1. GaInSe3TeZn (space group P1), +1.2% uniaxial strain along [100]: DFT-r2SCAN volume per atom 27.9 Å3/atom
2. delafossite CuAlO2 (space group R-3m), -2% uniaxial strain along [0001]: DFT (LDA) total energy per atom referenced to zero strain 7.312 meV/atom, σ (uniaxial, tension positive) -11.91 GPa